Simulation summary

CH3CCH3_ad → CH3CCH2_ad + H_ad on Al-terminated γ-TiAl (110) by rev-vdW-DF2 (remark: this method missed its lab check) => forward activation barrier from the adsorbed reactant 0.89 eV
polar orthorhombic (Pca21) Hf0.5Zr0.5O2 with Ca on 3.12% of the cation sites and compensating vacancies on 1.56% of the O sites, (111) film at +1% biaxial strain, one quasi-random Zr16Hf15CaO63 cell, uniform polarization reversal with oxygen crossing the cation planes, through Pbcm by LDA (remark: not checked against measurements) => polarization switching barrier 155.7 meV per formula unit, energy of the switched state referenced to the as-built state, dopants staying on the same sites 0.1 meV per formula unit, c-axis spontaneous polarization, half the polarization change on switching 67.0 μC/cm²
isolated Ru adatom on V(110) by RPBE (remark: the same calculation in r2SCAN+rVV10 missed its lab check on metal adatoms; the slab's magnetism may be an artefact) => adatom adsorption energy, E_ads = E(slab+atom) − E(slab) − E(atom) -6.295 eV
an isolated pair of neutral H and Mo atoms, lowest electronic state found, head-on collision, by centre-of-mass energy by scalar-relativistic MP2 (remark: not checked against measurements) => minimum interatomic separation R_min in a collision at 1000 eV 0.1849 Å, minimum interatomic separation R_min in a collision at 3000 eV 0.0986 Å